compound  case  theory  remark  result
CH₃O-covered Co/Si-terminated CoSi(100)  periodic surface cell of 1.17 square nanometres  r2SCAN+rVV10//rev-vdW-DF2  not checked against measurements; the slab's lower magnetic state isn't used  ΔEf per adsorbate at θ = 2.6 nm⁻² (ref. CH₄(g), H₂O(g), H₂(g)) 0.12 eV; ΔEf per adsorbate at θ = 5.1 nm⁻² (ref. CH₄(g), H₂O(g), H₂(g)) 0.19 eV
clean (110) facet of W  reaction Hf(OtBu)4 → C16H35HfO4* + H* (by C-H scission; Hf(OtBu)4 = tetrakis(tert-butoxo)hafnium) at a full inhibitor layer of acetic acid (bound by AcOH → C2H3O2* + ½ H2; 7.4 per nm²), less one molecule per cell,, supercell area 1.48 nm², p_gas = 10 Pa  transition-state theory on r2SCAN+rVV10  not checked against measurements; a higher saddle may lie on the way; with estimated vibrations  Arrhenius activation energy at 250 °C, relative to the adsorbed state 2.83 eV; log10 of the pre-exponential factor for the reaction from the adsorbed state in s⁻¹ at 250 °C 9.7; log k (base 10, k in s⁻¹) for the surface reaction from the adsorbed state at 250 °C -17.5; decadic logarithm of the reverse reaction rate constant, k in s⁻¹, at 250 °C 12.5; log10 of the reaction probability per surface collision at 250 °C -33.3
aqueous-phase Ge–Si bond scission in the SiGe model cluster GeH₂(SiH₃)-SiH₃ by H2O with the assistance of ethylenediamine (EDA)  3 additional explicit water molecules, 1 M etchant, direct pathway without adduct formation  ωB97M-V/SMD//B3LYP-D4  this method missed its lab check; no saddle was found, so a constrained structure stands in for it  Gibbs energy at 25 °C of transition state 1 (Ge–O formation with Ge–Si scission) with respect to the infinitely separated reactants 141.5 kJ/mol
MgO  Rh_Mg  HSE06 hybrid DFT  -  closest rhodium–oxygen distance, charge state -1 2.28 Å; off-center displacement of Rh (charge state -1) 0.00 Å